compound	symmetry	case	functional	result
HfTi7N8	C2/m	Zr substituting for Ti (site 4 of 4), 1 in 21	r²SCAN	mean density of states in a window of roughly ±0.4 eV centred on EF 0.410 states/eV per atom
FePd9Sn2	P4/mmm	-	DFT-LDA	mean density of states in a window of roughly ±0.4 eV centred on EF 0.732 states/eV per atom; spin polarization P close to the Fermi level -20.32 %; max. atomic spin moment ms 3.249 μB
CuO	P42/mmc	Pb substituting for Cu, 1 in 16	GGA-PBEsol	mean density of states in a window of roughly ±0.4 eV centred on EF 0.532 states/eV per atom
B1 indium(III) arsenide	-	substitutional N impurity at the As site (N_As), 1 in 16	r²SCAN	mean density of states in a window of roughly ±0.4 eV centred on EF 0.405 states/eV per atom